First-principles data

[DFT (PBE)] CdSe [Fm-3m] (remark: doubtful): average DOS within approximately ±0.4 eV of the Fermi level = 0.174 states/eV per atom
[PW91] AuTl2 [I4/mcm], Pb substituting for Tl, 25% Pb: average DOS within approximately ±0.4 eV of the Fermi level = 0.433 states/eV per atom